First-principles data

crystal  space group  case  functional  result
lanthanum silver selenide (LaAg3Se3)  R-3, #148  electrons in the conduction band  r2SCAN + spin-orbit coupling  thermoelectric power (TEP) at 300 K with doping of 1e+18 per cubic centimetre -293 uV/K; thermoelectric power (TEP) at 300 K with doping of 1e+19 per cubic centimetre -122 uV/K; thermoelectric power (TEP) at 300 K with doping of 1e+20 per cubic centimetre -34 uV/K
RbAl(NH2)4  P4/n  -  r2SCAN+rVV10  one-dimensional rms displacement of Rb atoms at 298 K 0.173 Å; one-dimensional rms displacement of Al atoms at 298 K 0.117 Å; one-dimensional rms displacement of N atoms at 298 K 0.151 Å; one-dimensional rms displacement of H atoms at 298 K 0.199 Å